Crystal & Space group & System & Theory & Remark & Result \\
\hline
Mn3Al & P63/mmc & - & DFT (LDA) & not the ground state & density of states within about 0.2 eV of the Fermi level 1.490 states/eV per atom; spin polarisation near the Fermi level 15.24 %; largest spin moment on one atom 0.277 μB \\
orthorhombic Ru5Si3 & No. 65 & constrained to the Co5Si3 lattice & DFT (r2SCAN) & - & density of states within about 0.2 eV of the Fermi level 0.873 states/eV per atom \\
hexagonal YRh2Zn3 & No. 191 & - & DFT (LDA) & - & density of states within about 0.2 eV of the Fermi level 0.608 states/eV per atom \\
hexagonal PdPtGe & No. 186 & -2.4% equibiaxial strain in (0001) & TM & - & density of states within about 0.2 eV of the Fermi level 0.305 states/eV per atom \\